Within r²SCAN, L21 Rh₂MnAl is found to have an ε_2 at 0.5 eV excluding the intraband (Drude) term of 36, an ε_2 at 0.75 eV excluding the intraband (Drude) term of 27, an ε_2 at 1 eV excluding the intraband (Drude) term of 30, an ε_2 at 1.25 eV excluding the intraband (Drude) term of 26, an ε_2 at 1.5 eV excluding the intraband (Drude) term of 23 and an ε_2 at 2 eV excluding the intraband (Drude) term of 19.